HSE06 run on hexagonal Y2Mo3N6 (yttrium molybdenum nitride) [P63/mcm, No. 193] finished: theoretical minimum direct band gap = 0.58 eV, theoretical fundamental gap including spin–orbit effects = 0.57 eV
r2SCAN+rVV10 run on rhombohedral MgIn3As3Te [R3m, No. 160] finished: E_f = -0.46 eV/atom
r2SCAN run on monoclinic BeS (beryllium sulphide) [Pc, No. 7], (012) face finished: specific surface energy = 0.64 J/m²
r2SCAN+U+rVV10 run on monoclinic Cu2Si4O9 [P21/c, No. 14] finished: B0 = 26 GPa